Computed values

## amorphous HfO$_{2}$ with 6.7 OH per 100 Å² of surface, reaction O-[C3H9Si]* + LaCp3 → O-La(C5H5)2* + [C3H9Si]C5H5 (LaCp3 = tris(cyclopentadienyl)lanthanum) at a full inhibitor layer of (dimethylamino)trimethylsilane (bound by SiMe3(NMe2) + H* → SiC3H9* + C2H7N; 2.5 per nm²), slab cell with a surface area of 1.19 nm²
HSE06-D3(BJ)//r2SCAN+rVV10 results
remark: not checked against measurements; one patch of a glass that a learned potential made
saddle-point energy relative to the isolated reactants: 2.09 eV
ΔE‡ (from the adsorbed state): 3.33 eV
energy of the adsorbed products relative to the separated reactants: 0.40 eV
reaction energy including product desorption, relative to the separated reactants: 0.36 eV

## clean W(110), reaction [C4H9S]* + TaCl5 → Cl* + [C4H9S]TaCl4 at a full inhibitor layer of butanethiol (bound by BuSH → C4H9S* + ½ H2; 6.1 per nm²), less one molecule per cell,, slab cell with a surface area of 1.48 nm²
r2SCAN+rVV10 results
remark: not checked against measurements; other bonds change too; the reference layer relaxed to a lower form; the top may be a constrained point on the way into the layer
saddle-point energy relative to the isolated reactants: -0.18 eV